DFT results

Q: What does PBEsol on HSE06 geometries give for the (V_O–Y_Hf) defect complex in HfZrO4 in Pc, no. 7 (polar orthorhombic phase, Hf and Zr in alternate (001) planes, charge 0, spin 1/2, on the O site with 2 Hf and 1 Zr at a mean 2.11 Å, about C1 symmetry, nucleus: Y with 7 O at 2.21 to 3.02 Å, part of the defect, 3.8 Å from the atom with the most spin)?
A: The net spin within the atom's Voronoi cell is 0.184 electrons.